Computed values

ZnMgGe2O6 [R3] was studied in rigid-ion Morse (force field), where its c44 equals 60.00 GPa, its highest Γ-point phonon frequency of the simulation cell equals 865.0 1/cm, its ν (Hill average) equals 0.295, its polycrystalline longitudinal sound velocity equals 7.433 km/s, its polycrystalline transverse sound velocity equals 4.005 km/s and its Debye temperature (elastic) equals 621.4 K.
Within r²SCAN+D3(BJ), WMoS4 [P-6m2] is found to have a c44 of 16.88 GPa and a ν (Hill average) of 0.215.